SCAN run on CuTe2Y in No. 156 finished: theoretical smallest direct gap = 1.581 eV